NiAs-type MgSe [P63/mmc], holes; HSE06+SOC; Seebeck coefficient S at T = 600 K and doping concentration 1e+18 cm⁻³ 656 uV/K; Seebeck coefficient S at T = 600 K and doping concentration 1e+19 cm⁻³ 458 uV/K; Seebeck coefficient S at T = 600 K and doping concentration 1e+20 cm⁻³ 268 uV/K; Seebeck coefficient S at T = 600 K and doping concentration 1e+21 cm⁻³ 106 uV/K
BaMgSb2Sr [Cmc21], negative charge carriers (e⁻); r2SCAN+SOC (remark: The undoped crystal's own electrons and holes change the coefficient by 10 μV/K or more up to 10¹⁸ per cm³ at 900 K, and the second set's often at heavier doping and lower temperature too. Those values hang on the gap, and on giving electrons and holes the same relaxation time. r2SCAN usually makes a gap too narrow. HSE06 gives these bands a gap of 0.87 eV); Seebeck coefficient S at T = 600 K and doping concentration 1e+18 cm⁻³ -470 uV/K; Seebeck coefficient S at T = 600 K and doping concentration 1e+19 cm⁻³ -276 uV/K; Seebeck coefficient S at T = 600 K and doping concentration 1e+20 cm⁻³ -110 uV/K
Bi2O6Sr [P-31m], negative charge carriers (e⁻); r2SCAN+SOC; Seebeck coefficient S at T = 600 K and doping concentration 1e+18 cm⁻³ -476 uV/K; Seebeck coefficient S at T = 600 K and doping concentration 1e+19 cm⁻³ -281 uV/K; Seebeck coefficient S at T = 600 K and doping concentration 1e+20 cm⁻³ -114 uV/K
AsO5P [P212121], negative charge carriers (e⁻); r2SCAN+SOC; Seebeck coefficient S at T = 600 K and doping concentration 1e+18 cm⁻³ -500 uV/K; Seebeck coefficient S at T = 600 K and doping concentration 1e+19 cm⁻³ -304 uV/K; Seebeck coefficient S at T = 600 K and doping concentration 1e+20 cm⁻³ -129 uV/K
YSc(BO3)2 [R-3], electrons; HSE06+SOC; Seebeck coefficient S at T = 600 K and doping concentration 1e+18 cm⁻³ -731 uV/K; Seebeck coefficient S at T = 600 K and doping concentration 1e+19 cm⁻³ -532 uV/K; Seebeck coefficient S at T = 600 K and doping concentration 1e+20 cm⁻³ -336 uV/K; Seebeck coefficient S at T = 600 K and doping concentration 1e+21 cm⁻³ -151 uV/K
Sn3SrTe4 [P4/mmm], hole-type charge carriers; r2SCAN+SOC (remark: The undoped crystal's own electrons and holes change the coefficient by 10 μV/K or more up to 10¹⁸ per cm³ at 600 K and up to 10¹⁹ at 900 K, and the second set's often at heavier doping and lower temperature too. Those values hang on the gap, and on giving electrons and holes the same relaxation time. r2SCAN usually makes a gap too narrow. HSE06 gives these bands a gap of 0.29 eV); Seebeck coefficient S at T = 600 K and doping concentration 1e+18 cm⁻³ 196 uV/K; Seebeck coefficient S at T = 600 K and doping concentration 1e+19 cm⁻³ 259 uV/K; Seebeck coefficient S at T = 600 K and doping concentration 1e+20 cm⁻³ 128 uV/K; Seebeck coefficient S at T = 600 K and doping concentration 1e+21 cm⁻³ 57 uV/K
alpha-samarium metaborate, hole-type charge carriers; HSE06; Seebeck coefficient S at T = 600 K and doping concentration 1e+18 cm⁻³ 736 uV/K; Seebeck coefficient S at T = 600 K and doping concentration 1e+19 cm⁻³ 538 uV/K; Seebeck coefficient S at T = 600 K and doping concentration 1e+20 cm⁻³ 342 uV/K; Seebeck coefficient S at T = 600 K and doping concentration 1e+21 cm⁻³ 159 uV/K
AsGeSe [C2/m], negative charge carriers (e⁻); HSE06+SOC; Seebeck coefficient S at T = 600 K and doping concentration 1e+18 cm⁻³ -631 uV/K; Seebeck coefficient S at T = 600 K and doping concentration 1e+19 cm⁻³ -434 uV/K; Seebeck coefficient S at T = 600 K and doping concentration 1e+20 cm⁻³ -243 uV/K; Seebeck coefficient S at T = 600 K and doping concentration 1e+21 cm⁻³ -82 uV/K